First-principles data

Task: estimate the r2SCAN result for C_Si near the nitrided SiO2/4H-SiC(11-20) interface (2.3 Å into the 4H-SiC from interface 1, at a site bonded to 3 C + 1 N) (remark: one site in one model; shallow levels aren't counted).
Answer: lowest-energy charge state throughout the 4H-SiC gap 0.00 e

Task: estimate the r²SCAN+rVV10 result for OH adsorbed on GaAs(100)-(2×2), ending in As dimers with one H each (coverage 0.78 per nm², intact) (remark: at best metastable, as a reacted form is lower in r2SCAN+rVV10; a bond of the surface opens).
Answer: adsorbate net charge from Bader analysis -0.71 e, adsorption-induced vacuum level shift 0.10 eV and adsorbate magnetic moment, Hirshfeld spin analysis, magnitude 0.08 μB

Q: What does r2SCAN give for a Ga atom (with a share of the trapped electrons; neighbours O at 1.90, 1.98 and 2.07 Å; nearest metal Zn at 2.58 Å; 1.57 Å from the defect) at an O vacancy holding one H (charge -1; as H on metal; the missing O was bonded to 1 In, 1 Ga and 1 Zn; nearest metals Ga at 1.6 Å, Zn at 1.7 Å, In at 2.5 Å, Zn at 3.2 Å and Ga at 3.2 Å) in amorphous In-Ga-Zn oxide (In:Ga:Zn = 1:2:1) (remark: not checked against measurements; a learned potential made the glass; metals trap two of the electrons, and in HSE06 such forms are almost never as stable as charge +1; without the cell's charged background, about 0.2 eV higher per unit of positive charge; with the core hole its sign may differ)?
A: The initial-state Ga 1s core-level shift (CLS) from the mean Ga binding energy in the defect-free film is -0.01 eV and the initial-state gallium 1s core-electron binding energy minus that of the same atom without the defect is -0.18 eV.

Task: estimate the r²SCAN+rVV10 on r²SCAN geometries result for Ag_i in amorphous HfO2 (Fermi level at mid-gap) (remark: not checked against measurements; a learned potential made the glass).
Answer: energetically favoured charge state 1 e

Task: estimate the r²SCAN+rVV10 result for the band of the bend of OH bonded to Hf and O (mixed with the torsion of OH bonded to Si; bend of OH bonded to Hf and Si; the lower in wavenumber of 2 such; 2 modes per cell) at the reacting site after the step O-HfCl3* + H2O2 → O-HfCl2(OOH)* + HCl (earlier: HfCl4 binds at O-H and loses Cl as HCl) on α-cristobalite SiO2(101) surface with 4.9 single silanol groups per nm² (1.6 nm² cell) (remark: not checked against measurements; the product may have lower forms; less sure, as it couples to atoms that were held).
Answer: infrared intensity per cell for polarization perpendicular to the surface 5.0 km/mol

Task: estimate the ωB97X-D3(BJ) result for the reactant complex of the gas-phase protolysis ScCp2Cl + CH3OH → Sc(CH3O)CpCl + CpH (singlet).
Answer: H–C distance (bond formed in the reaction) 3.28 angstrom and MBO of the H–C bond that forms in the reaction 0.00

Q: What does r2SCAN give for a phosphorus-on-indium antisite defect neighboring phosphorus-site oxygen in zinc-blende InP [F-43m] (charge +1, C3v symmetry, local vibrational mode: the highest of 7 found about its light atoms, 2-fold degenerate) (remark: further local modes may be missing)?
A: The isotopic shift in harmonic frequency when the defect's ¹⁶O is replaced by ¹⁸O is -22.9 1/cm.

Task: estimate the PBE0-D3(BJ)//ωB97X-D3(BJ) result for the gas-phase abstraction by NH2 from Cu(N,N'-dimethylacetamidinate), giving Cu(CH3NC(CH2)NCH3) + NH3 (Me-amd: N,N'-dimethylacetamidinate) (remark: the same calculation in ωB97M-V missed its lab check on activation energies).
Answer: enthalpy of activation at 298 K (doublet pathway, from separated reactants) -29.0 kJ mol⁻¹

Q: What does r2SCAN give for interstitial H in amorphous In-Zn oxide (In:Zn = 2:1) (charge +1, as a hydroxyl whose O is bonded to Zn at 2.00 Å, In at 2.19 Å, In at 2.31 Å, with the next O 1.97 Å from H) (remark: a learned potential made the glass; this method's wavenumbers just missed their lab check)?
A: The O-H stretching vibration wavenumber without anharmonic correction is 3478 1/cm, the O–H distance is 0.978 angstrom and the net atomic charge of H from Bader analysis is 0.60 e.

Task: estimate the optB86b-vdW result for a bilayer of GaSe-type GaInS2 (S-Ga-In-S from the bottom) on HfSe2 midway between AbC AccA and AbC BaaB stacking (sites lettered from the bottom, anions in capitals, strained to a common lattice) (remark: not checked against measurements).
Answer: electrostatic potential of the top vacuum region relative to the bottom one -340.6 mV

Task: estimate the PBEsol result for Cl diffusion along the Si-terminated 3C-SiC(111)/Rh(111) coincidence interface (matched at 4:3 surface cells, rotated by 30°, SiC strained by 0.7% and 0.7%) (remark: the same calculation in r2SCAN missed its lab check; an idealized interface).
Answer: energy of Cl in the substitutional position above its ground-state configuration there 0.00 eV, relative energy of the substitutional Cl–vacancy pair on Rh sites, referenced to the most stable Cl state there 0.21 eV and energy of the Cl interstitial/interstitialcy relative to the lowest-energy Cl configuration there 1.97 eV

Task: estimate the r²SCAN+rVV10 result for the etch step *Al + *OH + HBr(g) → *Al-Br + H2O(g) (HBr turning OH into H2O) on hydroxylated α-Al2O3(0001) with 5.1 terminal and 5.1 bridging OH per nm² (1.37 nm² cell) (remark: other bonds change too).
Answer: E_HOMO − E_vac of the slab (after the step, any gaseous product desorbed) -6.79 eV, lowest unoccupied orbital energy ε_LUMO of the slab relative to E_vac (post-step, any volatile product removed) -1.83 eV and change in perpendicular dipole moment per cell from the starting surface to the end of the step (positive towards the vacuum, any evolved gas removed) 0.35 e Å

Task: estimate the LC-ωPBE-D3(BJ)/SMD//B3LYP-D4 result for hydrolytic cleavage of the zirconium–oxygen bond of the ZrO2 model compound Zr(OH)3-OZr(OH)3 facilitated by aqueous NH3 (3 further explicit waters, etchant at 1 mol/L, hydrolysis) (remark: this method missed its lab check; the change with temperature is unreliable; rough, as its top isn't a saddle; the metal has fewer neighbors than in many solids, so may react far more easily than its film; the metal may hold too few waters; ωB97M-V's barriers on metals are below measured ones; forms with a further bridge, which can be much lower, were left out).
Answer: log10 of the per-bond transition state theory rate in s⁻¹ at 80 °C in 1 M etchant 6.1

Task: estimate the PBEsol result for interstitial F at the coincidence interface of C54 TiSi2(001) with N-terminated wurtzite AlN(000-1) (one solute atom per 0.79 nm², matched at 4:9 surface cells, rotated by 0.1°, AlN strained by 2.5% and 1.9%, with a the shortest axis and c the longest) (remark: the same calculation in r2SCAN missed its lab check; an idealized interface, with no sites tried inside the AlN; the fracture surfaces are metastable; a lower, rearranged form on a fracture surface isn't counted; the conductor would break within itself first; includes a transfer of charge that parted faces wouldn't have).
Answer: effect of solute on work of separation, per solute atom, Rice-Wang (positive = cohesion-enhancing, negative = embrittling), AlN-side fracture surface carrying the solute 1.12 eV

Task: estimate the ωB97M(2) with measured sublimation enthalpies and rev-vdW-DF2's formation energy of the solid result for the 1:2 reaction of gaseous Ni(PF3)4 and SiH2I2 yielding one formula unit of solid NiSi plus SiI4(g), 4 PF3(g) and 2 H2(g) (remark: the same calculation in ωB97M-V missed its lab check).
Answer: ΔHr at 298 K 2.56 eV

Task: estimate the optB88-vdW on rev-vdW-DF2 geometries result for an ordered monolayer of the amine C10H6F17N (R-NH2 → RNH2*, R = 1H,1H,2H,2H-perfluorodecyl) on clean AlN(10-10) surface (2.16 molecules per nm², 1 per cell) (remark: this kind of calculation missed its lab check; such changes were mostly too negative; protons moved, so the layer isn't quite the equation's product).
Answer: work function change upon coating (vacuum level shift, no band bending) -0.89 eV